Simulation summary

Crystal  Symmetry  System  Functional  Remark  Result  lab value
Ni5Te  C2/m  -  DFT (r2SCAN)  -  theoretical band gap with spin-orbit coupling 0.00 eV  -
BCaKO<sub>3</sub>  C2/m, No. 12  -  DFT (r2SCAN)  -  mean electron mass 0.63 m_e  -
Ti4Ir3Zn  Fmmm  -  DFT (r2SCAN)  -  permittivity at 633 nm (ε1) 3.4; permittivity at 633 nm (ε2) 23  -
F<sub>6</sub>KP  R-3, No. 148  -  DFT (r2SCAN)  -  bulk modulus 22 GPa  F6KP (phase not stated): bulk modulus 15 GPa
InPd<sub>9</sub>Zr<sub>2</sub>  P4/mmm, No. 123  -  DFT (r2SCAN)  -  permittivity at 633 nm (ε1) 13; permittivity at 633 nm (ε2) 39  -
B<sub>4</sub>H<sub>16</sub>KYb  C2/c, No. 15  -  hybrid DFT (HSE06)  -  theoretical least direct gap 4.36 eV  -
C9H8N3O5SV  P21/m  -  r2SCAN+rVV10  -  electrons per atom (filled shells, V 3d) 3.0; band centre from the valence band top (filled shells, V 3d) -3.91 eV; electrons per atom (filled shells, C 2p) 2.6; band centre from the valence band top (filled shells, C 2p) -5.49 eV; electrons per atom (filled shells, O 2p) 4.7; band centre from the valence band top (filled shells, O 2p) -3.99 eV  -
Rb2GeBr6  Fm-3m  -  r2SCAN+rVV10  -  energy above hull 0.0 meV/atom; cohesive energy 2.88 eV/atom; density 4.29 g/cm³  -
Sc3Ru3Ge2B  P-62m  -  DFT (r2SCAN)  -  volume 14.8 Å³/atom  -
AsMgPd<sub>6</sub>  P4/mmm, No. 123  -  DFT (r2SCAN)  -  reflectance (450 nm) 65 %; reflectance (550 nm) 64 %; reflectance (633 nm) 63 %; reflectance (650 nm) 63 %  -
C<sub>15</sub>H<sub>11</sub>F<sub>2</sub>NO  P-1, No. 2  -  hybrid DFT (HSE06)  -  theoretical least direct gap 3.30 eV; theoretical band gap with spin-orbit coupling 3.27 eV  -
YMnInSe3  P21/m  -  hybrid DFT (HSE06)  -  theoretical least direct gap 2.21 eV  -
NiO<sub>8</sub>P<sub>2</sub>SrZn  P-1, No. 2  -  r2SCAN+U  -  shear modulus 46.9 GPa; Young's modulus 120 GPa; Poisson ratio 0.28; density 4.35 g/cm³; hydrostatic bulk modulus 87.9 GPa; universal anisotropy index 0.52  -
Sr2Au4GeSi3  P-4m2  -  DFT (r2SCAN)  -  field gradient Vzz (Sr) 2.13 ×10²¹ V/m²; field gradient's asymmetry (Sr) 0.17; quadrupole coupling size (Sr) 15.7 MHz; highest NQR line (Sr) 2.62 MHz; field gradient Vzz (Ge) -8.93 ×10²¹ V/m²; field gradient's asymmetry (Ge) 0.00  -
B<sub>6</sub>EuNi<sub>12</sub>  R-3m, No. 166  -  DFT (r2SCAN)  -  interband ε2 (3 eV) 9.7; interband ε2 (5 eV) 7.4  -
CuI  P4/nmm  -  r2SCAN+rVV10  -  mean Bader charge (Cu) 0.36 e; mean Bader charge (I) -0.36 e  -
Ba<sub>3</sub>Mg<sub>2</sub>  P4/mmm, No. 123  -  DFT (r2SCAN)  -  energy of formation -0.04 eV/atom  -
La3ZnGa2  P4/mmm  -  DFT (r2SCAN)  metallic, and in good metals electrons carry most of the heat  bulk over shear modulus 1.95; longitudinal sound speed 3.71 km/s; transverse sound speed 2.05 km/s; mean sound speed 2.29 km/s; Debye temperature 227 K; minimum lattice thermal conductivity 0.49 W/(m K)  -
Eu4N2HBr  R-3m  151Eu Mössbauer spectrum  DFT (r2SCAN)  -  mean isomer shift against EuF3 -7.2 mm/s  -
Ca<sub>6</sub>GaIn<sub>5</sub>  Cmmm, No. 65  -  DFT (r2SCAN)  -  states at the Fermi level 0.42 per eV per atom  -
Rh5Cu5B2  F-43m  -  DFT (r2SCAN)  -  reflectance (450 nm) 57 %; reflectance (550 nm) 60 %; reflectance (633 nm) 61 %; reflectance (650 nm) 62 %  -
Ga<sub>2</sub>Ir<sub>2</sub>Li<sub>2</sub>TiZn  P-4m2, No. 115  -  DFT (r2SCAN)  -  mean interband ε2 from 800 to 2500 nm 24  -
Al<sub>2</sub>GeH<sub>2</sub>O<sub>6</sub>  C2/c, No. 15  -  r2SCAN+SOC  -  valence spin splitting 0.00 meV; valence spin splitting coefficient α 0.00 eV Å; conduction spin splitting 0.00 meV; conduction spin splitting coefficient α 0.00 eV Å  -
ordered Ba0.5Ca0.5ZrO3  Imm2, No. 44  -  DFT (r2SCAN)  -  mean electron mass 1.00 m_e  -